Task: estimate the HSE result for Ge3Si6C [Cm] (+1.5% uniaxial strain along [001]).
Answer: mean atomic volume 19 Å^3/atom